Sc2SiP in Cmcm, orthorhombic by r²SCAN => modulus of elasticity in shear 67.6 GPa, Young's modulus 166 GPa, ν 0.22, density 3.33 g/cm^3, B 100 GPa, universal anisotropy index A^U 0.46